DFT results

* BaAgAuIn (space group R3m): r2SCAN DOS at EF 0.52 per eV per atom
* NiInTe2 (space group I-42d): r²SCAN+rVV10 DOS at EF 0.53 per eV per atom
* Sr2SnSbS5 (space group Cmc2_1): r²SCAN+rVV10 DOS at EF 0.20 per eV per atom
* Cr12BP3 (space group P1): r2SCAN DOS at EF 0.39 per eV per atom
* Co5Ga4Al (space group P4/mmm): r2SCAN DOS at EF 0.31 per eV per atom
* Nb5Mo4Mn (space group P4/mmm): r2SCAN DOS at EF 0.66 per eV per atom
* ScPtIn4 (space group Cmcm): r2SCAN DOS at EF 0.26 per eV per atom
* CaLaMn2O6 (space group P2_1/m): r²SCAN+U DOS at EF 0.13 per eV per atom
* SrLa5Sb6 (space group C2/m): r²SCAN+rVV10 DOS at EF 0.43 per eV per atom
* CaPt2Ge2 (space group C2/m): r2SCAN DOS at EF 0.30 per eV per atom
* HoCoGa (space group Pnma): r2SCAN DOS at EF 0.61 per eV per atom
* Sr4CaB3N6 (space group Im-3m): r2SCAN DOS at EF 0.48 per eV per atom